DFT results

Task: estimate the PBEsol on HSE06 geometries result for Pd on Ga's site in wurtzite GaN (P63mc) (charge -1, spin 1, about Cs symmetry, nucleus: Ga with 4 N at 1.90 to 1.96 Å, 3.24 Å from the atom with the most spin, mean of 2 alike) (remark: the isotropic part lacks core polarization).
Answer: gallium-69 contact hyperfine constant -14.9 MHz and ⁶⁹Ga anisotropic hyperfine parameter b (A∥ = a + 2b) 0.62 MHz